First-principles data

r²SCAN run on tetragonal Y10CuAu (I4/mmm, #139) finished: E_f = -0.15 eV per atom
HSE06 run on hexagonal ZrPt6Si4 (P-6m2, #187) finished: E_f = -0.94 eV per atom
HSE06 run on Cd3Zn2S4Te (Imm2) finished: E_f = -0.77 eV per atom
PBEsol run on orthorhombic Ni2Al (Cmc21, #36) finished: E_f = -0.34 eV per atom